{"compound": "rhombohedral In4Al3P7", "space_group": "No. 160", "system": "neutral phosphorus vacancy (site 5 of 7), 42-atom simulation cell, with respect to the elemental phases", "method": "hybrid DFT (HSE06)", "remark": "doubtful: it includes the strain energy of another functional's geometry", "formation energy [eV]": 2.79}
{"compound": "hexagonal Nb4GeC2Sb", "space_group": "No. 187", "system": "neutral niobium vacancy (site 1 of 2), 32-atom simulation cell, with respect to the elemental phases", "method": "MACE-MPA-0 (machine-learned potential)", "formation energy [eV]": 2.60}
{"compound": "tetragonal Mg2YSnN", "space_group": "No. 123", "system": "neutral magnesium-on-yttrium antisite defect, 30-atom simulation cell, with respect to the elemental phases", "method": "DFT-PBEsol", "formation energy [eV]": 1.94}
{"compound": "trigonal Mg3RuZn8", "space_group": "No. 156", "system": "neutral zinc vacancy (site 1 of 4), 36-atom simulation cell, with respect to the elemental phases", "method": "r²SCAN+SOC", "formation energy [eV]": 0.92}
{"compound": "rhombohedral GaAl7As4Sb4", "space_group": "No. 160", "system": "neutral gallium-on-aluminum antisite defect (site 3 of 7), 48-atom simulation cell, with respect to the elemental phases", "method": "r²SCAN+D3(BJ)-ATM", "remark": "doubtful: it includes the strain energy of another functional's geometry", "formation energy [eV]": 0.11}
{"compound": "orthorhombic Ru2CoPtAl4", "space_group": "No. 65", "system": "neutral ruthenium-on-platinum antisite defect, 32-atom simulation cell, with respect to the elemental phases", "method": "BEEF-vdW", "remark": "doubtful: it includes the strain energy of another functional's geometry", "formation energy [eV]": 0.78}
{"compound": "hexagonal Nb2Mo3N5", "space_group": "No. 187", "system": "neutral molybdenum vacancy (site 2 of 2), 40-atom simulation cell, with respect to the elemental phases", "method": "DFT (r2SCAN)", "formation energy [eV]": 0.62}
{"compound": "SrCu2GeS4", "space_group": "P3221", "system": "neutral Sr interstitial, 24-atom cell, from the pure elements", "method": "DFT (r2SCAN)", "formation energy [eV]": -0.74}
{"compound": "orthorhombic MoO3", "space_group": "No. 52", "system": "neutral oxygen vacancy (next to 1 Mo), supercell size: 32 atoms, chemical potential limit: O-rich", "method": "DFT-PBEsol", "formation energy [eV]": 3.30}
{"compound": "tetragonal Ni3Au4", "space_group": "No. 139", "system": "neutral hydrogen interstitial, supercell size: 35 atoms, chemical potential limit: Ni-rich", "method": "r²SCAN+rVV10", "remark": "doubtful: it includes the strain energy of another functional's geometry", "formation energy [eV]": -0.03}
{"compound": "monoclinic CoNi2Cu5", "space_group": "No. 6", "system": "neutral nickel-on-cobalt antisite defect, 32-atom simulation cell, with respect to the elemental phases", "method": "DFT-PBEsol", "formation energy [eV]": -0.25}
{"compound": "trigonal ordered Sn0.25Ge0.6875Si0.0625", "space_group": "No. 156", "system": "neutral tin vacancy (site 2 of 4), 48-atom simulation cell, with respect to the elemental phases", "method": "OFR2", "remark": "doubtful: it includes the strain energy of another functional's geometry", "formation energy [eV]": -0.01}
{"compound": "tetragonal Ta2NbO6", "space_group": "No. 136", "system": "neutral niobium vacancy, 36-atom simulation cell, with respect to the elemental phases", "method": "r²SCAN+SOC", "formation energy [eV]": 0.57}
{"compound": "rhombohedral Mg2CoZn3", "space_group": "No. 166", "system": "neutral cobalt-on-zinc antisite defect, 24-atom simulation cell, with respect to the elemental phases", "method": "DFT (r2SCAN)", "remark": "doubtful", "formation energy [eV]": 0.03}
{"compound": "tetragonal Ti3AuAl2", "space_group": "No. 123", "system": "neutral hydrogen interstitial, 24-atom simulation cell, with respect to the elemental phases", "method": "DFT (r2SCAN)", "formation energy [eV]": -0.15}
{"compound": "trigonal Al6PAs3Sb2", "space_group": "No. 156", "system": "neutral phosphorus vacancy, 48-atom simulation cell, with respect to the elemental phases", "method": "vdW-DF3-opt2", "formation energy [eV]": 3.11}
{"compound": "Mo2S3Te", "space_group": "Pmc21", "system": "neutral S vacancy (site 3 of 3), 24-atom cell, from the pure elements", "method": "DFT (r2SCAN)", "remark": "doubtful: it includes the strain energy of another functional's geometry", "formation energy [eV]": 3.09}
{"compound": "monoclinic Co5Ag3", "space_group": "No. 10", "system": "neutral cobalt vacancy (site 2 of 3), supercell size: 32 atoms, chemical potential limit: Ag-rich", "method": "DFT (r2SCAN)", "remark": "doubtful: it includes the strain energy of another functional's geometry", "formation energy [eV]": 1.69}
{"compound": "monoclinic Sn3Ge5Si4", "space_group": "No. 8", "system": "neutral silicon vacancy (next to 3 Ge and 1 Si), 36-atom simulation cell, with respect to the elemental phases", "method": "DFT (r2SCAN)", "remark": "doubtful", "formation energy [eV]": 1.29}
{"compound": "trigonal Mg2CdZn5O8", "space_group": "No. 156", "system": "neutral zinc self-interstitial, 48-atom simulation cell, with respect to the elemental phases", "method": "MS-PBEl", "remark": "doubtful: it includes the strain energy of another functional's geometry", "formation energy [eV]": 1.93}
{"compound": "tetragonal Sr2RuGaN", "space_group": "No. 123", "system": "neutral nitrogen-on-gallium antisite defect, 30-atom simulation cell, with respect to the elemental phases", "method": "DFT (r2SCAN)", "remark": "doubtful", "formation energy [eV]": 1.77}
{"compound": "orthorhombic Ta5GaB2", "space_group": "No. 69", "system": "neutral gallium-on-tantalum antisite defect (14-fold site), 32-atom simulation cell, with respect to the elemental phases", "method": "hybrid DFT (HSE06)", "remark": "doubtful: it includes the strain energy of another functional's geometry", "formation energy [eV]": 1.31}
{"compound": "rhombohedral Li2TlBiCl6", "space_group": "No. 148", "system": "neutral chlorine vacancy, 30-atom simulation cell, with respect to the elemental phases", "method": "PET-OMat-S (machine-learned potential)", "formation energy [eV]": 2.84}
{"compound": "Sn7SiGe8", "space_group": "P1", "system": "neutral Ge vacancy (site 6 of 8), 32-atom cell, from the pure elements", "method": "SG4", "remark": "doubtful: it includes the strain energy of another functional's geometry", "formation energy [eV]": 1.94}
{"compound": "rhombohedral PdNi3GeSi3", "space_group": "No. 146", "system": "neutral silicon vacancy, 32-atom simulation cell, with respect to the elemental phases", "method": "DFT (r2SCAN)", "formation energy [eV]": -1.04}
{"compound": "Sr5Sn3", "space_group": "Fmmm", "system": "neutral H interstitial, 32-atom cell, Sn-rich", "method": "BEEF-vdW", "remark": "doubtful: it includes the strain energy of another functional's geometry", "formation energy [eV]": -0.76}
{"compound": "tetragonal TiSi4C5", "space_group": "No. 82", "system": "neutral silicon-on-carbon antisite defect (next to 3 Si and 1 Ti), 40-atom simulation cell, with respect to the elemental phases", "method": "hybrid DFT (HSE06)", "formation energy [eV]": 3.43}
{"compound": "tetragonal V4Co5Sb5", "space_group": "No. 82", "system": "neutral cobalt vacancy (7-fold site), 28-atom simulation cell, with respect to the elemental phases", "method": "SOGGA11", "remark": "doubtful: it includes the strain energy of another functional's geometry", "formation energy [eV]": 1.69}
{"compound": "Mn4AlSnC2", "space_group": "P-6m2", "system": "neutral Al vacancy, 32-atom cell, from the pure elements", "method": "DFT-PBEsol", "remark": "not the ground state", "formation energy [eV]": 2.40}
{"compound": "orthorhombic ZrCoGa2", "space_group": "No. 63", "system": "neutral gallium-on-cobalt antisite defect, 32-atom simulation cell, with respect to the elemental phases", "method": "r²SCAN+rVV10", "remark": "doubtful: it includes the strain energy of another functional's geometry", "formation energy [eV]": 0.20}
{"compound": "cubic CuInGa4O8", "space_group": "No. 216", "system": "neutral indium-on-gallium antisite defect, 28-atom simulation cell, with respect to the elemental phases", "method": "DFT-PBEsol", "formation energy [eV]": 1.22}
{"compound": "tetragonal Cr4ZnGaS8", "space_group": "No. 119", "system": "neutral chromium vacancy, 28-atom simulation cell, with respect to the elemental phases", "method": "DFT (r2SCAN)", "formation energy [eV]": 2.61}